Calculations on Cd₅S₂SeTe₂ [I4̄m2] (uniaxial strain ∥ [001]: -2.4%) with Stillinger-Weber (force field) yield an average volume per atom of 28.6 Å3/atom.

With rVV10, we obtain for GaBNP [Amm2] an average volume per atom of 16.3 Å3/atom.